Calculated properties

| Compound | Symmetry | Functional | Shortest wavelength with anomalous dispersion in a waveguide [nm] |
|---|---|---|---|
| rhombohedral lanthanum metaborate | R3, No. 146 | MPB, on r²SCAN with the gap of HSE06 | 479 |